[MS0] Ba2ZrPbO6 in No. 225, +1% uniaxial strain along [111]: theoretical bandgap energy = 2.47 eV
[PBEsol] Cu3AuIn8 in Pm-3m: bulk elastic modulus = 71 GPa